crystal	symmetry	system	theory	remark	result
titanium disilicide (TiSi₂)	Fddd	randomly placed interstitial C atoms, concentration of 6.2 per 100 host sites	PBEsol	a cell changed shape, which a film might not allow	typical distance from C to the nearest C 3.49 Å; typical distance from C to the nearest Ti 2.42 Å; typical distance from C to the nearest Si 1.90 Å; typical distance from Ti to the nearest Ti 3.14 Å; typical distance from Ti to the nearest Si 2.55 Å; typical distance from Si to the nearest Si 2.48 Å
ditantalum nitride (Ta₂N)	P3̄m1	randomly placed C atoms on N sites, 36% of N sites, equivalent to 12.1 per 100 total lattice sites	PBEsol	-	typical distance from C to the nearest C 3.09 Å; typical distance from C to the nearest N 3.08 Å; typical distance from C to the nearest Ta 2.16 Å; typical distance from N to the nearest N 3.09 Å; typical distance from N to the nearest Ta 2.16 Å; typical distance from Ta to the nearest Ta 2.97 Å
TiC as a non-crystalline solid	-	quenched from the melt	PBEsol	some light atoms bonded to each other; not fully relaxed; a learned potential made the glass	typical distance from C to the nearest C 1.46 Å; typical distance from C to the nearest Ti 2.06 Å; typical distance from Ti to the nearest Ti 2.76 Å
molybdenum (Mo)	Im3̄m	randomly placed interstitial C atoms, concentration of 3.0 per 100 host sites	PBEsol	-	typical distance from C to the nearest C 4.76 Å; typical distance from C to the nearest Mo 1.97 Å; typical distance from Mo to the nearest Mo 2.67 Å
amorphous Rh65C35	-	melt-quenched	PBEsol	some light atoms bonded to each other; a learned potential made the glass	typical distance from C to the nearest C 2.93 Å; typical distance from C to the nearest Rh 1.96 Å; typical distance from Rh to the nearest Rh 2.66 Å
zirconium nitride (ZrN)	Fm3̄m	randomly placed C atoms on N sites, 24% of N sites, equivalent to 12.0 per 100 total lattice sites	PBEsol	-	typical distance from C to the nearest C 3.25 Å; typical distance from C to the nearest N 3.23 Å; typical distance from C to the nearest Zr 2.27 Å; typical distance from N to the nearest N 3.21 Å; typical distance from N to the nearest Zr 2.28 Å; typical distance from Zr to the nearest Zr 3.22 Å
cobalt monosilicide (CoSi)	P2₁3	randomly placed C atoms on Si sites, 24% of Si sites, equivalent to 12.0 per 100 total lattice sites	PBEsol	many defects may have changed form on relaxing; not fully relaxed	typical distance from C to the nearest C 2.73 Å; typical distance from C to the nearest Si 2.52 Å; typical distance from C to the nearest Co 1.91 Å; typical distance from Si to the nearest Si 2.62 Å; typical distance from Si to the nearest Co 2.23 Å; typical distance from Co to the nearest Co 2.50 Å
rhodium (Rh)	Fm3̄m	randomly placed interstitial C atoms, concentration of 2.9 per 100 host sites	PBEsol	-	typical distance from C to the nearest C 4.59 Å; typical distance from C to the nearest Rh 1.98 Å; typical distance from Rh to the nearest Rh 2.63 Å